Calculated properties

Task: estimate the r2SCAN result for Y3MgCo2 (No. 123).
Answer: product of resistivity and electron mean free path along the least favourable axis 27.3 ×10⁻¹⁶ Ω m² and current spin polarization 69 %